First-principles data

At the r²SCAN+rVV10 level, a (0001) slab of Ca$_{7}$Cd$_{2}$Se$_{3}$S$_{6}$ [P-3m1] (remark: may be polar) shows a surface energy of 1.86 J/m^2.
According to r²SCAN, Sc$_{7}$Ta$_{8}$N$_{16}$ [R-3m] has a γ (most stable face and termination) of 0.89 J/m^2 and a work function of the most stable termination of the lowest-energy surface of 6.22 eV.
According to r²SCAN, La$_{3}$GeC [Pnma] has a shear elastic modulus of 26 GPa and an elastic modulus of 68 GPa.
According to r²SCAN, BeAl$_{2}$Si$_{34}$C$_{36}$ [Cm] has a volume per atom of 10.3 A^3/atom.
At the r²SCAN+rVV10 level, Tl$_{2}$CS$_{3}$ (thallous thiocarbonate) [C2/c] shows a shear elastic modulus of 8 GPa and an elastic modulus of 22 GPa.
At the r²SCAN+rVV10 level, a (11-2) slab of BeSb$_{2}$ [C2/c] shows a surface energy of 0.78 J/m^2.
At the the study of adsorption in HSE06+D4 (starting from r²SCAN's structures) level, a (001) slab of monoclinic samarium dititanate shows a HSE06-D4 adsorption energy of OH of 1.89 eV.
At the r²SCAN level, a (10-10) slab of Hf$_{5}$CuSn$_{3}$ [P6$_{3}$/mcm] shows a work function Φ of 4.36 eV.
At the HSE06 level, Sr$_{2}$NiTaO$_{6}$ [I4/m] shows a calculated E$_{gap}$ of 1.10 eV.
According to r²SCAN, against HSE06's band edges, a calcium-for-yttrium substitution (Ca$_{Y}$) in Y$_{3}$SbO$_{6}$ [I2$_{1}$3] has a defect donor level below the conduction band edge of 2.00 eV, an acceptor energy level E$_{A}$ measured from the top of the valence band of 1.52 eV and a deepest defect level measured from the nearest band edge of 1.52 eV.
According to PBEsol, In$_{2}$Ti$_{2}$O$_{7}$ [Fd-3m] has a net magnetic moment μ of 0.00 Bohr magnetons per atom.
According to r²SCAN+rVV10, LaLuSe$_{3}$ [Pnma] has a volume per atom of 26.8 A^3/atom.